DFT results

Calculations on the reaction RuCl4* → RuCl3* + Cl* on Ru/Si-terminated CsCl-type RuSi(110) precovered with 7.2 CH3 per nm² (0.97 nm² cell) with RPBE//rev-vdW-DF2 (remark: the surface itself rearranges; the layer rearranges into a higher form than its reference, and a lower one may exist; the saddle has no imaginary mode on a rigid slab; the reactant is unbound in this method, so this means little) yield an activation barrier relative to the adsorbed reactant of 0.86 eV.
Calculations on the reaction Rh(hfac)(CO)2* → Rh(CO)2* + hfac* on Rh(111) precovered with 23.5 B per nm² (1.57 nm² cell, hfac: hexafluoroacetylacetonate) with RPBE//rev-vdW-DF2 (remark: the surface itself rearranges; the layer has a lower arrangement that the search missed; the saddle has no imaginary mode on a rigid slab; the search may have missed a lower arrangement of the layer; DFT didn't follow the whole path; an earlier saddle may be higher) yield an activation barrier relative to the adsorbed reactant of 0.90 eV.
With rev-vdW-DF2, we obtain for the reaction N2H4* → 2 NH2* on Ru(0001) precovered with 5.9 C2H5 per nm² (1.02 nm² cell) (remark: this method missed its lab check on clean surfaces' barriers) an activation barrier relative to the adsorbed reactant of 0.32 eV, an E_a,rev (from separately adsorbed products) of 1.77 eV and a ΔE_TS relative to the clean surface (gas-phase reference for both) of 1.22 eV.
With RPBE//rev-vdW-DF2, we obtain for the reaction CH3F* → CH3* + F* on Co/Si-terminated CoSi2(110) an activation barrier relative to the adsorbed reactant of 1.00 eV and a transition-state energy referenced to the vapor-phase reactant of 1.07 eV.
Calculations on the surface reaction Si(CH₃)₃(OC(CH₃)(CHC(CH₃)(O)))(ads) → Si(CH₃)₂(OC(CH₃)(CHC(CH₃)(O)))(ads) + CH₃(ads) on Pt(111) with RPBE//rev-vdW-DF2 (remark: the reactant is unbound in this method, so this means little) yield an activation barrier relative to the adsorbed reactant of 1.56 eV.
Calculations on splitting of IrH(PF₃)₄* into IrH(PF₃)₃* and PF₃* on the (111) face of iridium with preadsorbed phosphorus at 5.0 × 10¹⁴ cm⁻² (1.61 nm² of surface per periodic cell) with RPBE//rev-vdW-DF2 (remark: the reactant is unbound in this method, so this means little) yield an activation barrier relative to the adsorbed reactant of 1.46 eV.
With RPBE//rev-vdW-DF2, we obtain for the reaction Ru(Me-amd)2(CO)2* → Ru(Me-amd)(CO)2* + Me-amd* on Al-terminated RuAl(100) precovered with 1.9 Me-amd per nm² (1.61 nm² cell, Me-amd: N,N'-dimethylacetamidinate) (remark: DFT didn't follow the whole path; the reactant is unbound in this method, so this means little) an activation barrier relative to the adsorbed reactant of 0.36 eV.
With r²SCAN+rVV10//rev-vdW-DF2, we obtain for the reaction HfCp(NH)Cl2* → HfCp(NH)Cl* + Cl* on Hf/N-terminated HfN(100) (remark: the same calculation in rev-vdW-DF2 missed its lab check) an activation barrier relative to the adsorbed reactant of 0.09 eV.
Calculations on the fragmentation SiBr₃N(CH₃)₂(a) → N(CH₃)₂(a) + SiBr₃(a) on (210)-oriented HfSi with silicon termination (axis convention b < c < a) with optB88-vdW//rev-vdW-DF2 (remark: the same calculation in rev-vdW-DF2 missed its lab check; the path may rise further; a lower path, on which other bonds change too, may exist; only an estimate, as no saddle converged) yield an activation barrier relative to the adsorbed reactant of 0.49 eV and a transition-state energy referenced to the vapor-phase reactant of -0.74 eV.
Calculations on the reaction Mo((CH3)3CN)2* → Mo((CH3)3CN)* + (CH3)3CN* on Mo/N-terminated β-Mo2N(001) with RPBE//rev-vdW-DF2 (remark: the program warned about an electronic state) yield an activation barrier relative to the adsorbed reactant of 1.78 eV.
With r²SCAN+rVV10//rev-vdW-DF2, we obtain for the reaction Ni(CH2CHCH2)(Cp)* → Ni(cyclo[CCHCHCHCH])(CH2CHCH2)* + H* on Ni-terminated δ-Ni2Si(100) (axes b < a < c) precovered with 2.9 N(CH3)2 per nm² (1.05 nm² of surface per periodic cell) (remark: the same calculation in rev-vdW-DF2 missed its lab check on clean surfaces' barriers; the layer rearranges into a higher form than its reference, and a lower one may exist; an adsorbate's ring lies on the surface, and has nearly left its metal) an activation barrier relative to the adsorbed reactant of 0.88 eV.
Calculations on the reaction Ni(iPr-amd)2* → Ni(CH3CH(CH2)NC(CH3)NCH(CH3)CH3)(iPr-amd)* + H* on Al/Ni-terminated NiAl(110) precovered with 3.0 C2H5 per nm² (1.64 nm² cell, iPr-amd: N,N'-diisopropylacetamidinate) with RPBE//rev-vdW-DF2 (remark: the surface itself rearranges; the reactant is unbound in this method, so this means little) yield an activation barrier relative to the adsorbed reactant of 1.35 eV.
Calculations on the WF₄–O bond-breaking step WOF₄* → WF₄* + O* on Si-terminated t-WSi₂(112) with 3.2 N(CH₃)₂ nm⁻² preadsorbed (1.24 nm² of surface per periodic cell) with RPBE//rev-vdW-DF2 (remark: the barrier may be too high, as the path starts above the reactants' lowest state; the surface itself rearranges; a lower path, on which other bonds change too, may exist; only an estimate, as no saddle converged; further bonds break past the saddle; the reactant is unbound in this method, so this means little) yield an activation barrier relative to the adsorbed reactant of 1.86 eV.
Calculations on the decomposition of CH₂CHCH* to CH₂CCH* + H* over Al/Rh-terminated RhAl(110) in the presence of coadsorbed Al(CH₃) (5.9 nm⁻²) (1.01 nm² of surface per periodic cell) with optB88-vdW//rev-vdW-DF2 (remark: the same calculation in rev-vdW-DF2 missed its lab check on clean surfaces' barriers; the layer rearranges into a higher form than its reference, and a lower one may exist; an adsorbed state may be short-lived; the barrier may be far too high, as the path may not begin at the reactant's lowest pose; only an estimate, as no saddle converged) yield an activation barrier relative to the adsorbed reactant of 1.28 eV.
Calculations on the loss of one F atom from adsorbed MoF₆ to the Mo(321) surface, leaving MoF₅* and F*, at a NH precoverage of 10.8 per nm² (1.11 nm² of surface per periodic cell) with r²SCAN+rVV10//rev-vdW-DF2 (remark: the same calculation in rev-vdW-DF2 missed its lab check on clean surfaces' barriers; the layer rearranges into a higher form than its reference, and a lower one may exist; further bonds break past the saddle) yield an activation barrier relative to the adsorbed reactant of 1.19 eV and a transition-state energy referenced to the vapor-phase reactant of -2.03 eV.
Calculations on the dissociation step SiBrN(CH₃)₂(a) → N(CH₃)₂(a) + SiBr(a) on the Si-terminated C49-TiSi₂(021) slab (bulk cell with a < c < b) with r²SCAN+rVV10//rev-vdW-DF2 (remark: the same calculation in rev-vdW-DF2 missed its lab check) yield an activation barrier relative to the adsorbed reactant of 0.33 eV.
With r²SCAN+rVV10//rev-vdW-DF2, we obtain for the reaction AlH3(N(CH3)3)* → AlH2(N(CH3)3)* + H* on Al/Sc-terminated Al3Sc(111) precovered with 3.4 N(CH3)2 per nm² (1.16 nm² of surface per periodic cell) (remark: the same calculation in rev-vdW-DF2 missed its lab check on clean surfaces' barriers; the layer rearranges into a higher form than its reference, and a lower one may exist; an adsorbed state may be short-lived) an activation barrier relative to the adsorbed reactant of 0.09 eV.
Calculations on Al(CH₃)₂Cl* dissociation to Al(CH₃)Cl* and CH₃* on the Al-terminated Al₃Ti(110) surface at a precoverage of 15.0 F nm⁻² (1.4 nm² of surface per periodic cell) with RPBE//rev-vdW-DF2 (remark: the surface itself rearranges; the layer rearranges into a higher form than its reference, and a lower one may exist; the layer has a lower arrangement that the search missed; the barrier may be too high, as the path starts above the reactants' lowest state; may include a further rebuilding of the surface) yield an activation barrier relative to the adsorbed reactant of 1.55 eV.
Calculations on the reaction CH3C* → CH2C* + H* on Al-terminated Ni2Al3(10-11) with RPBE//rev-vdW-DF2 yield an activation barrier relative to the adsorbed reactant of 1.38 eV.
Calculations on the reaction AlH3(N(CH3)3)* → AlH2(N(CH3)3)* + H* on Al-terminated θ-CuAl2(001) precovered with 21.9 Cu per nm² (1.46 nm² cell) with RPBE//rev-vdW-DF2 (remark: the surface itself rearranges; the layer rearranges into a lower form than its reference; an adsorbed state may be short-lived; it may split as it lands; the layer has a lower arrangement that the search missed; counts from the reactant's rearranged layer; the layer is metastable) yield an activation barrier relative to the adsorbed reactant of 0.09 eV.
With r²SCAN+rVV10//rev-vdW-DF2, we obtain for the reaction W(CO)4* → W(CO)3* + CO* on W(110) (remark: the same calculation in rev-vdW-DF2 missed its lab check; a ligand is bound by another atom than usual) an activation barrier relative to the adsorbed reactant of 1.05 eV.
Calculations on SiCl₄* → SiCl₃* + Cl* on Ni/Si-terminated NiSi(111) with 6.9 Cl/nm² preadsorbed (1.16 nm² of surface per periodic cell) with r²SCAN+rVV10//rev-vdW-DF2 (remark: the same calculation in rev-vdW-DF2 missed its lab check on clean surfaces' barriers; the saddle has no imaginary mode on a rigid slab; the saddle is mainly another motion than the bond's breaking) yield an activation barrier relative to the adsorbed reactant of 2.23 eV, a transition-state energy referenced to the vapor-phase reactant of 1.83 eV and a ΔE_TS relative to the clean surface (gas-phase reference for both) of 1.66 eV.
With RPBE//rev-vdW-DF2, we obtain for HCO* → CO* + H* on the Si-terminated Mo₅Si₃(110) surface an activation barrier relative to the adsorbed reactant of 0.62 eV.
With r²SCAN+rVV10//rev-vdW-DF2, we obtain for the surface reaction cyclo[C(CH₃)(SiI)CHCHCHCH](ads) → cyclo[C(CH₃)(Si)CHCHCHCH](ads) + I(ads) on ScSi(010) with Sc/Si termination (cell with c < a < b) (remark: the same calculation in rev-vdW-DF2 missed its lab check) an activation barrier relative to the adsorbed reactant of 0.04 eV.